GW (G₀W₀@PBE) predicts that Na3BaSr2P3 (space group Amm2) has a calculated band gap of 2.05 eV. GGA-PBEsol predicts that the (110) surface of TiSnSe4 (space group Imma) (7.8 Å film) has an electron affinity of 5.47 eV. GGA-PBEsol predicts that a V_In^{0} center (site 3 of 4) in ordered InP0.75As0.25 (space group R3m) (+1% biaxial strain in the (0001) plane (cubic {111}), 32-atom supercell) has a mean outward shift of the defect site's first shell of neighbours of -0.229 Å and a largest shift of a host atom of 0.516 Å. HSE06 hybrid DFT predicts that the (010) Ge2BiSbTe5 surface (space group Cm) (9.2 Å thick film) (remark: doubtful: the step to a band edge, which was taken from another method's bands, may not hold here) has a calculated smallest direct gap of 0.290 eV. DFT-LDA gives the (0001) Nb2Mn surface (space group P-3m1) (11.4 Å thick film) (remark: doubtful) a work function of 3.72 eV. DFT-LDA predicts that IrPtNi2Si4 (space group Pm) has a density of states within about 0.4 eV of the Fermi level of 0.263 states/eV per atom. As measured, V3Ge (Pm-3n) has a = 4.77 Å (A15). r2SCAN meta-GGA gives A15 V3Ge (space group Pm-3n) a lattice constant a of 4.736 Å. GGA-PBE gives a Cu_i^{0} center in GeSi2N4 (space group P21/m) (28-atom cell, chemical potentials of the pure elements) (remark: doubtful: it includes the strain energy of another functional's geometry) a formation energy of 3.99 eV. TPSS predicts that a nanosheet of 2H-SnS2 (space group P-3m1) (1 monolayer) (remark: doubtful: it includes the strain energy of another functional's geometry) has a formation energy of -0.44 eV per atom. GGA-PBEsol gives a nanosheet of HfSTe (in-plane strain ε_xx = ε_yy = +2.4%) an ionization potential of 4.69 eV. GGA-PBE predicts that an Au_Ag^{0} center in AgAuO (space group Cmme) (24-atom cell, chemical potentials of the pure elements) (remark: doubtful: it includes the strain energy of another functional's geometry) has a formation energy of 0.46 eV. GGA-PBEsol gives a C_i^{0} center in RuO2 (space group P42/mnm) (supercell of 24 atoms, under ruthenium-rich conditions) a formation energy of 3.36 eV. BLYP predicts that Pb6S5Se (space group P2/m) (remark: doubtful) has a mean electron effective mass of 0.17 electron masses. r2SCAN+rVV10 gives the (101) Bi2O2Se surface (space group I4/mmm) (3.7 Å thick film) a calculated band gap of 1.92 eV. In experiments on GaSb (F-43m), the ionisation energy is 4.8 eV (photoemission threshold). GGA-PBE gives the (10-10) 2H-GaSb surface (11.4 Å thick film) an ionization potential of 4.51 eV. vdW-DF-cx predicts that a Te_As center in a sheet of WAsBr (in-plane biaxial strain ε = +2%, substitution fraction 1/12) (remark: doubtful) has a work function of 5.20 eV. GGA-PBE gives a slab model of the (100) surface of NbWO4 (~11 Å thick ({110} of the parent tetragonal lattice)) a lattice constant a of 2.797 Å, a lattice constant b of 7.099 Å, a mean distance to the nearest neighbour of 1.974 Å and a height between the outermost atoms of 9.886 Å. GGA-PBE predicts that the (110) zinc-blende AlP surface (9.7 Å thick film) has an ionization potential of 5.71 eV. HSE06@PBE predicts that Al2B3P5 (space group Cm) has a calculated band gap of 1.28 eV. DFT-LDA gives a nanosheet of H4CdZnO4 (space group P2/m) (1 monolayer) an ionization potential of 4.32 eV. GGA-PBEsol predicts that a Br_I^{0} center (next to 2 Cs and 4 Rb) in Cs3Rb2Br2I3 (space group I4/mmm) (30-atom simulation cell) has a calculated widest gap near the Fermi level of 3.673 eV and a calculated gap between filled and empty levels of 3.673 eV. GGA-PBE predicts that a Zn_Ga center (next to 4 P) in Ga3P2Sb (space group P3m1) (Zn doping level: 8.33%) has a density of states within about 0.4 eV of the Fermi level of 0.086 states/eV per atom. revPBE+D3(BJ)+SOC gives a nanosheet of PbSiCS (space group R3m) (1 monolayer) (remark: doubtful) an electron affinity of 3.73 eV. GGA-PBEsol predicts that the (110) MnCo3 surface (space group P4/mmm) (5.9 Å thick film) has a work function of 4.86 eV.